First-principles data

According to DFT-r2SCAN, SrFe2O6 (space group P-31m) has a bulk modulus B0 of 115 GPa.
According to N12, a (010)-oriented LiC2HO2 surface (space group P-1) (film thickness 9.4 Å) has a VBM depth below vacuum of 6.18 eV.
According to PET-OMAD-S (machine-learned potential), substitutional In on the Ag site in Ba3Pd7Ag2 (space group C2/m) (1/6 substitution) has an energy of substitution of -0.97 eV.
At the r²SCAN+SOC level, Ti2AgAl3 (space group Cmmm) shows a formation enthalpy of -0.36 eV atom⁻¹.
At the DFT-r2SCAN level, a neutral Mg vacancy in Mg2AuIn (space group P4/mmm) (32-atom cell) shows a density of electronic states g(E) within roughly 0.4 eV on either side of the Fermi level of 0.323 states/eV per atom.
At the PET-OMat-S (machine-learned potential) level, HfTiZr4Ga4 (space group P4/m) shows a bulk modulus B0 of 111 GPa.
According to HSE03, ScZr12Al3 (space group P4/mmm) has a density of electronic states g(E) within roughly 0.4 eV on either side of the Fermi level of 0.870 states/eV per atom.
According to vdW-DF3-opt1, substitutional Ti on the Ca site (17-fold site) in CaSi3 (space group I4/mmm) (1/16 substitution) has a density of electronic states g(E) within roughly 0.4 eV on either side of the Fermi level of 0.368 states/eV per atom.
At the HSE12s level, a neutral vacancy on the Te sublattice in Nb5Te (space group Cmmm) (supercell of 24 atoms) shows a density of electronic states g(E) within roughly 0.4 eV on either side of the Fermi level of 0.753 states/eV per atom.
According to rev-vdW-DF2, AlNiTe2Br2 (space group P-1) has an average distance between Al and its 6 nearest neighbours of 2.677 Å.
According to r²SCAN+rVV10, Sr substituting for Ba (11-fold site) in Ba2PN3 (space group P-1) (1 in 12) has an energy of substitution of -0.19 eV.
According to PET-OMAD-S (machine-learned potential), CsRbZn2P2 (space group P-3m1) has a mean atomic volume of 26.4 Å^3/atom.
At the SevenNet-l3i5 (machine-learned potential) level, Pb7S5Se2 (space group P-1) shows a mean atomic volume of 27.9 Å^3/atom.
At the DFT-HSE06 level, a (001)-oriented NbW6Mo5 surface (space group Immm) (film thickness 13.4 Å) shows a workfunction of 4.71 eV.
At the r²SCAN+D3(BJ) level, a freestanding sheet of CaThI6 (space group C2/m) (1 layer thick) shows a formation enthalpy of -1.75 eV atom⁻¹.
According to SevenNet-l3i5 (machine-learned potential), Ag2In2S3O (space group Pm) has a θD^el of 208.4 K.
According to DFT-PBEsol, a (11-20)-oriented film of La2PtPd (~8 Å thick ({110} of the parent cubic lattice), outermost La replaced by Lu) has a workfunction of 3.90 eV.
At the N12 level, a (101) film of Fe2Co2Pd (about 11 Å thick (on the ordered crystal's own axes), with Mn for the outermost Co) shows a magnetic moment of 1.98 μ_B/atom.
At the PET-OMat-S (machine-learned potential) level, V3Sn5Ge (space group C2) shows a mean atomic volume of 19.0 Å^3/atom.
According to DFT-PBEsol, a (100)-oriented CaGa3Al surface (space group I4mm) (film thickness 13.0 Å) has a γ_surf of 0.76 J m-2.
According to DFT-PBEsol, a (10-10)-oriented Ti6PtTe2 surface (space group P-62m) (film thickness 6.2 Å) has a calculated VBM–CBM gap of 0.00 eV.
According to mBEEF, a neutral vacancy on the Cr sublattice (3-fold site) in Cr5B2Ge (space group I4/mcm) (32-atom cell, chemical potentials of the pure elements) (remark: doubtful: it includes the strain energy of another functional's geometry) has an E_form of 1.22 eV.
At the vdW-DF3-opt1 level, the (110) surface of Mg3Pd2In (space group P4/mmm) (6.6 Å film) shows a density of electronic states g(E) within roughly 0.2 eV on either side of the Fermi level of 0.299 states/eV per atom.
According to HISS, A15 Cr3Ge has a density of electronic states g(E) within roughly 0.4 eV on either side of the Fermi level of 0.503 states/eV per atom.
According to DFT-r2SCAN, a (101)-oriented Zr4In2N surface (space group I4_1/amd) (film thickness 8.7 Å) has a calculated VBM–CBM gap of 0.00 eV.
At the DFT-HSE06 level, a (001)-oriented YScIr surface (space group Pnma) (film thickness 8.6 Å) shows a density of electronic states g(E) within roughly 0.2 eV on either side of the Fermi level of 0.749 states/eV per atom.
According to optPBE-vdW, a neutral vacancy on the Ga sublattice in InGaNAs (space group Pmm2) (supercell of 32 atoms) has a density of electronic states g(E) within roughly 0.4 eV on either side of the Fermi level of 0.208 states/eV per atom.
At the DFT-PBEsol level, a (101)-oriented BaYCo4P4 surface (space group P4/mmm) (film thickness 14.1 Å) shows a γ_surf of 1.40 J m-2.
According to DFT-PBEsol, RuCuAl2 (space group Fm-3m) has an elastic stiffness constant C44 of 111.5 GPa and a Poisson's ratio (Voigt–Reuss–Hill average) of 0.354.
According to DFT-HSE06, substitutional P on the Ga site (site 2 of 2) in CaGa4O7 (space group C2/c) (1/8 substitution) has a unit-cell parameter a of 13.90 Å, a cell parameter along the b axis of 9.135 Å, a lattice parameter c of 5.471 Å, a mean dopant-site bond length (CN = 4) of 1.840 Å and a volumetric strain based on volume per atom of 0.425 %.
At the DFT-PBEsol level, the (010) surface of Cs2Cd2SPo2 (space group C2/m) (7.1 Å film) shows a calculated smallest direct gap of 1.382 eV.
According to DFT-r2SCAN, Nb2Ru (space group Fmmm) has a bulk modulus B0 of 227 GPa.